{"formula": "CoCu2(110) surface", "sg": "Fm-3m", "case": "film thickness 7.8 Å", "xc": "MEAM (force field)", "γ_surf [J m-2]": 0.86}
{"formula": "GaAlO3", "sg": "R-3", "case": "(0001) surface, 4.4 Å film", "xc": "DFT-PBE", "remark": "doubtful: it includes the strain energy of another functional's geometry", "γ_surf [J m-2]": 1.17}